ZrWSi (P-62m) | DFT-r2SCAN | V/N: 16.8 Å3/atom
AlBNP (P-6m2) | DFT (LDA) | V/N: 14.0 Å3/atom